Formula & Case & Theory & Remark & Intersite spread in the chemical shift of the Zn 2p photoelectron binding energy (1σ, restricted to the 11 sites where that atom is Zn) [eV] \\
\hline
amorphous ternary oxide containing gallium and zinc in a mole ratio of 1 to 1 & nearest metal to an H on metal at an O vacancy holding one H (charge -1; with two electrons trapped on metals) & r2SCAN ΔSCF & not checked against measurements; a learned potential made the glass; some sites may ionize in a larger cell; some sites aren't minima in HSE06; some sites include a lasting rearrangement of the glass & 0.31 \\